First-principles data

r2SCAN+rVV10 run on Ga4BiAs3 (space group P-43m), (100) surface, ending in half a plane of BiAs over 2 Ga finished: tensile surface stress averaged over directions = 1.5 N/m
r2SCAN with HSE06 band edges run on IrPS (space group No. 198), point defect As_S, in the growth limit that most favours this defect finished: formation energy with Fermi level in mid gap = 0.60 eV